Computed values

amorphous HfO2 with 6.7 OH per nm², reaction O-H* + MoCl5 → O-MoCl4* + HCl at a full inhibitor layer of acetylacetone (enol) (bound by Hacac + OH* → C5H7O2* + H2O; 3.3 per nm²), 1.19 nm² cell by rev-vdW-DF2//r2SCAN+rVV10 (remark: not checked against measurements; a product has no bond to the surface, and might desorb; a surface atom is drawn up, over an unknown barrier; one patch of a glass that a learned potential made) → reaction energy with the products still adsorbed, referenced to the separated reactants -1.01 eV, reaction energy to the fully separated products, referenced to the separated reactants -0.89 eV
amorphous Si3N4 film surface with NH2 and NH site densities of 4.3 and 4.3 nm⁻², respectively, reaction N-H* + Hf(NMe2)4 → N-Hf(NMe2)3* + HNMe2 (Hf(NMe2)4 = tetrakis(dimethylamido)hafnium) at a full inhibitor layer of (3-aminopropyl)triethoxysilane (bound by APTES → SiC9H22NO3* + H*; 1.7 per nm²), 1.16 nm² cell by rev-vdW-DF2//r2SCAN+rVV10 (remark: not checked against measurements; its edge-sharing tetrahedra may be unusually reactive; one patch of a glass that a learned potential made; the reference layer relaxed to a lower form; the slab has a lower form) → reaction energy with the products still adsorbed, referenced to the separated reactants -0.95 eV
a-SiO2 slab with 4.1 surface OH per nm², reaction O-[C3H9Si]* + Y(MeCp)3 → O-Y(MeCp)2* + [C3H9Si]MeCp (Y(MeCp)3 = tris(methylcyclopentadienyl)yttrium) at a full inhibitor layer of (dimethylamino)trimethylsilane (bound by SiMe3(NMe2) + H* → SiC3H9* + C2H7N; 2.8 per nm²), less one molecule per cell,, 1.45 nm² cell by optB88-vdW//r2SCAN+rVV10 (remark: not checked against measurements; one patch of a glass that a learned potential made; the slab has a lower form) → reaction energy with the products still adsorbed, referenced to the separated reactants -0.02 eV, reaction energy to the fully separated products, referenced to the separated reactants 0.13 eV
bare W(110), reaction C6H5S* + H2 → PhSH + H* at a full inhibitor layer of benzenethiol (bound by PhSH → C6H5S* + ½ H2; 2.0 per nm²), 1.48 nm² cell by r2SCAN+rVV10 (remark: this method missed its lab check on layers' densities and losses) → reaction energy with the products still adsorbed, referenced to the separated reactants 1.11 eV, reaction energy to the fully separated products, referenced to the separated reactants 3.94 eV, reaction energy for desorption of the gaseous product 2.82 eV
bare Cu(110), reaction Ru(tmm)(CO)3 → Ru(tmm)(CO)2* + CO* (Ru(tmm)(CO)3 = tricarbonyl(trimethylenemethane)ruthenium), 1.08 nm² cell by RPBE//r2SCAN+rVV10 (remark: not checked against measurements) → energy of the adsorbed products relative to the separated reactants, with surface annealing 0.62 eV
Mo native oxide, modeled as a-MoO3 with 4.1 OH/nm², reaction O-H* + Ru(tmm)(CO)3 → O-Ru(CO)3(tmm·H)* (Ru(tmm)(CO)3 = tricarbonyl(trimethylenemethane)ruthenium) at a full inhibitor layer of pyridine (bound by pyridine → C5H4N* + H*; 2.0 per nm²), 1.46 nm² cell by optB88-vdW//r2SCAN+rVV10 (remark: not checked against measurements; a structure isn't fully relaxed; its electronic state is in doubt; one patch of a glass that a learned potential made) → reaction energy with the products still adsorbed, referenced to the separated reactants -1.09 eV
Ru(0001) with a (2×2) overlayer of 0.25 ML O in hcp hollow sites, reaction Hf(MeCp)2Me(OMe) → Hf(MeCp)2(OMe)* + Me* (Hf(MeCp)2Me(OMe) = methoxo(methyl)bis(methylcyclopentadienyl)hafnium), 1.01 nm² cell by optB88-vdW//r2SCAN+rVV10 (remark: not checked against measurements) → energy of the adsorbed products relative to the separated reactants, with surface annealing -2.57 eV
clean TiN (100) facet, reaction MoCl5 → MoCl5* (between the inhibitors) at a full inhibitor layer of benzenethiol (bound by PhSH → C6H5S* + ½ H2; 2.8 per nm²), 1.78 nm² cell by optB88-vdW//r2SCAN+rVV10 (remark: not checked against measurements; the inhibitors move aside, over an unknown barrier) → reaction energy with the products still adsorbed, referenced to the separated reactants -2.59 eV
clean Mo(110), reaction C2H5O* → C2H5* + O* at a full inhibitor layer of ethanol (bound by EtOH → C2H5O* + ½ H2; 5.9 per nm²), 1.54 nm² cell by rev-vdW-DF2//r2SCAN+rVV10 (remark: r2SCAN+rVV10 missed its lab check on layers' densities and losses; the products may lie far above their lowest places; the reference surface relaxed to a lower form) → energy change of reaction, with the products still adsorbed -0.68 eV
hydroxylated rutile SnO2(110) carrying 4.7 terminal OH per nm² and 4.7 bridging OH per nm², reaction O-H* + MoF6 → O-MoF5* + HF, 1.29 nm² cell by HSE06-D3(BJ)//r2SCAN+rVV10 (remark: not checked against measurements; other bonds change too; sensitive to the slab's thickness) → reaction energy with the products still adsorbed, referenced to the separated reactants -1.24 eV, reaction energy to the fully separated products, referenced to the separated reactants -0.57 eV, reaction energy for desorption of the gaseous product 0.67 eV
a-Al2O3 slab with 7.2 surface OH per nm², reaction O-[C3H9Si]* + InMe3 → O-InMe2* + [C3H9Si]Me (InMe3 = trimethylindium) at a full inhibitor layer of (dimethylamino)trimethylsilane (bound by SiMe3(NMe2) + H* → SiC3H9* + C2H7N; 2.7 per nm²), less one molecule per cell,, 1.11 nm² cell by HSE06-D3(BJ)//r2SCAN+rVV10 (remark: not checked against measurements; one patch of a glass that a learned potential made; the slab has a lower form) → reaction energy with the products still adsorbed, referenced to the separated reactants -0.38 eV, reaction energy to the fully separated products, referenced to the separated reactants 0.29 eV